Calculated properties

TiBaN₂ in P4/nmm, no. 129, (001) face
functional: r²SCAN
remark: on (001)
r2SCAN activation energy for H$_2$ dissociation from the gas phase: 0 eV